Compound & Theory & Remark & Log10 of the forward rate constant in s⁻¹ (200 °C, per site at unit coverages) & Log10 of the forward rate constant in s⁻¹ (300 °C, per site at unit coverages) & Log10 of the forward rate constant in s⁻¹ (400 °C, per site at unit coverages) & Log10 of the backward rate constant in s⁻¹ (300 °C, per site at unit coverages) \\
\hline
cyclo[CCHCH(O)CHCHCH]_ad + O_ad → cyclo[CCCH(O)CHCHCH]_ad + OH_ad on the (321) surface of Mo & harmonic transition-state theory on optB88-vdW//rev-vdW-DF2 & the same calculation in rev-vdW-DF2 missed its lab check on barriers & 1.5 & 3.6 & 5.0 & 2.2 \\
the reaction CH3CHC(O)CHC* + O* → CH3CC(O)CHC* + OH* on Ru(0001) & harmonic transition-state theory on optB88-vdW//rev-vdW-DF2 & the same calculation in rev-vdW-DF2 missed its lab check on barriers & -5.4 & -2.1 & 0.3 & 5.2 \\